We ran PET-OMat-S (machine-learned potential) on As2Na2Th in P-3m1 and found that its c44 is 26.19 GPa, its VRH Poisson's ratio is 0.236, its vL (polycrystal) is 3.825 km s⁻¹, its isotropic aggregate VS is 2.247 km s⁻¹ and its Debye characteristic temperature from elastic data is 247.9 K.
When InZr2 in I4/mmm is calculated with PET-OMAD-S (machine-learned potential), the c44 is 55.87 GPa, the VRH Poisson's ratio is 0.345, the vL (polycrystal) is 4.246 km s⁻¹, the isotropic aggregate VS is 2.065 km s⁻¹ and the Debye characteristic temperature from elastic data is 247.1 K.